First-principles data

We ran PBEsol on Al-site Bi in aluminum nitride (in the q = +2 charge state) (remark: from a small supercell, whose images affect the defect strongly) and found that its d(Bi–N) for the 3 closest N atoms is 2.09 Å, its harmonic bismuth–nitrogen stretch constant for the 3 closest nitrogen atoms is 14.5 eV/Å², its 4th shortest Bi–N interatomic distance is 2.12 Å and its k_stretch(Bi–N) for the 4th nearest N is 12.2 eV/Å².